Calculations on the (11$\bar{2}$0) face of vanadium cobalt nickel silicide (V$_2$CoNi$_2$Si$_4$) (P3m1, no. 156) (d$_{slab}$ = 3.8 Å) with BLYP yield a work function of 3.9 eV.

With r2SCAN+rVV10, we obtain for the (110) face of V$_4$W$_3$Mn intermetallic (P4/mmm, no. 123) (d$_{slab}$ = 8.5 Å) a work function of 4.9 eV.

With DFT-r2SCAN, we obtain for the (001) face of titanium molybdenum silicide (TiMoSi) (Pnma, no. 62) (d$_{slab}$ = 8.0 Å) a work function of 4.5 eV.

With r2SCAN+SOC, we obtain for the (110) face of niobium ruthenium telluride (Nb$_2$RuTe$_4$) (C2/m, no. 12) (d$_{slab}$ = 7.1 Å) a work function of 4.8 eV.

Calculations on a (001) slab of Co$_3$PtNi$_2$ intermetallic (around 10 angstroms thick, outermost cobalt swapped out for ruthenium) with DFT-r2SCAN yield a work function of 4.9 eV.

Calculations on the (100) surface of YMn2Si2 (I4/mmm) (5.8 Å film) with DFT-HSE06 (remark: doubtful) yield a work function of 4.0 eV.

With DFT-PBEsol, we obtain for the (100) face of barium aluminum germanide (Ba$_3$Al$_2$Ge$_2$) (Immm, no. 71) (d$_{slab}$ = 10.8 Å) a work function of 3.0 eV.

Calculations on a (001) slab of Ta$_3$GeSi$_5$ (t$_{film}$ ≈ 13 Å, surface ∥ parent {0001}_hex) with DFT-PBEsol yield a work function of 4.3 eV.

With r2SCAN+rVV10, we obtain for the (10$\bar{1}$0) face of Y$_3$Pd$_2$Zn intermetallic (P$\bar{3}$m1, no. 164) (d$_{slab}$ = 12.8 Å) a work function of 3.3 eV.

Calculations on the (010) surface of Ti4Fe2As3 (Amm2) (5.5 Å film) with DFT-r2SCAN (remark: doubtful) yield a work function of 3.8 eV.

With DFT-PBEsol, we obtain for the (001) face of vanadium copper telluride (V$_4$CuTe$_8$) (F$\bar{4}$3m, no. 216) (d$_{slab}$ = 16.1 Å) a work function of 4.9 eV.

Calculations on the (100) surface of SrMg4Ga2 (Cmmm) (4.5 Å film) with DFT-PBEsol yield a work function of 3.2 eV.

With DFT-PBEsol, we obtain for the (001) eta-AuSn$_4$ surface (Ccce, no. 68) (d$_{slab}$ = 13.0 Å) a work function of 4.2 eV.

With DFT-PBEsol, we obtain for the (110) Ru$_2$NiGeSi$_2$ surface (P4/mmm, no. 123) (d$_{slab}$ = 6.3 Å) a work function of 4.9 eV.

With HISS, we obtain for the (100) face of scandium cobalt carbide (ScCoC$_2$) (P4/nmm, no. 129) (d$_{slab}$ = 5.0 Å) a work function of 3.9 eV.

With DFT-HSE06, we obtain for the (001) face of molybdenum aluminum carbide (Mo$_3$Al$_2$C) (P4$_1$32, no. 213) (d$_{slab}$ = 6.8 Å) a work function of 4.3 eV.